An F atom (in F4Mo; bonded to Mo; F-Mo 1.83 Å; one of 2 alike) of reacted MoF6 (split into F3Mo (on N) and 3 × F (on Si)) on pristine β-Si₃N₄(0001) (coverage 0.67 × 10¹⁴ cm⁻²) was studied in r2SCAN+rVV10 (remark: the surface is metastable, as it has a lower form; other products may be lower), where its height above the adsorbate-free surface's top heavy atom equals 2.2 Å. A Cl atom (bonded to Ta; Cl-Ta 2.37 Å) of intact adsorbed TaCl5 on bare Al(111) (coverage 0.91 per nm²) was studied in r2SCAN+rVV10, where its height above the adsorbate-free surface's top heavy atom equals 4.8 Å. Within r2SCAN+rVV10, an F atom (in F5Mo; bonded to Mo; F-Mo 1.83 Å) of reacted MoF6 (split into F5MoO (with O from the slab, on Zn) and F (on Zn)) on pristine wurtzite ZnO(101̄0) (coverage 0.75 × 10¹⁴ cm⁻²) (remark: other products may be lower) is found to have a height above the adsorbate-free surface's top heavy atom of 4.4 Å. Within r2SCAN+rVV10, an N atom (bonded to 2 C and Hf; N-C 1.44 to 1.46 Å, N-Hf 2.03 Å) of intact adsorbed HfCp(NMe2)3 on amorphous SiO2 with 4.1 F per nm² (coverage 0.69 per nm²) (remark: one small patch, and a learned potential made the glass; the surface is metastable, as it has a lower form) is found to have a height above the adsorbate-free surface's top heavy atom of 1.9 Å. Within r2SCAN+rVV10, a Cl atom (bonded to B; Cl-B 1.80 Å) of intact adsorbed BCl3 on pristine GaAs(110) (coverage 0.74 × 10¹⁴ cm⁻²) is found to have a height above the adsorbate-free surface's top heavy atom of 2.9 Å. Within r2SCAN+rVV10, a C atom (bonded to H and 2 C; one of 4 alike) of intact adsorbed MgCp2 on bare RuAl(110) (coverage 1.00 per nm²) (remark: partly dissociated, with a bond stretched by over 18%; at best metastable, as a reacted form is lower) is found to have a height above the adsorbate-free surface's top heavy atom of 3.1 Å. Within r2SCAN+rVV10, an O atom (bonded to O, and to Si of the surface; O-O 1.51 Å, O-surface Si 1.66 Å) of intact adsorbed O2 on Si₀.₅Ge₀.₅(100)(2×1) surface with one chlorine atom bonded to each end of every dimer (coverage 0.82 × 10¹⁴ cm⁻²) (remark: one random arrangement of the alloy; at best metastable, as a reacted form is lower; a bond of the surface opens) is found to have a height above the adsorbate-free surface's top heavy atom of -1.6 Å. Within r2SCAN+rVV10, a C atom (in C5HF6O2; bonded to 3 F and C; C-F 1.33 to 1.37 Å, C-C 1.54 Å) of reacted hexafluoroacetylacetone (enol) (split into C5HF6O2 (on In) and H (on O)) on bixbyite-phase In₂O₃(111) after hydroxylation, with 3.4 OH/nm² in bridging positions (coverage 0.56 × 10¹⁴ cm⁻²) (remark: other products may be lower) is found to have a height above the adsorbate-free surface's top heavy atom of 1.6 Å.